Simulation summary

Within ωB97M-V//r2SCAN+rVV10, the reaction BCl3(g) + H* → BCl2* + HCl(g) (exchange with a surface group; the two bonds swap partners) at a surface Si atom on hydrogen-passivated silicon (110) surface (1.25 nm² simulation cell) (remark: not checked against measurements) is found to have a transition-state energy relative to the adsorbed state of 2.24 eV, a transition-state energy relative to the separated reactants of 1.91 eV, an Ea,rev (from adsorbed products) of 1.26 eV and a ΔE‡_overall, largest rise from any state to a subsequent one, desorption step included of 2.24 eV.

The jump of one solute Rh atom into a neighboring Ir vacancy in Ir (space group Fm-3m) (2.72 Å hop along (0, 0.5, 0.5) in fractional coordinates) was studied in r2SCAN + a wind-force scattering model (remark: this method missed its lab check; the calculated sign isn't robust; its sign is often wrong in transition metals), where its wind effective charge–resistivity product K for current along the hop direction (negative if the atom is pushed with the electrons) equals -5 μΩ-cm.

An O atom (neighbours Zn at 1.84 Å (which has 3 O), Zn at 1.95 Å (4 O), Zn at 2.16 Å (5 O), In at 2.21 Å (6 O)) in amorphous multicomponent oxide with In, Ga and Zn cations in a mole ratio of 1:1:2 (sample 1, generated by quenching, no defect introduced) was studied in r2SCAN (remark: not checked against measurements; a learned potential made the glass), where its initial-state O 1s core-level binding energy shift relative to the O average in the defect-free film equals -0.35 eV.

Within PBE0-D3(BJ)//ωB97X-D3(BJ), the gas-phase dissociation GaCl3(thf) → GaCl3 + THF (thf: tetrahydrofuran) (remark: not checked against measurements) is found to have a bond dissociation energy at 0 K of 1.15 eV.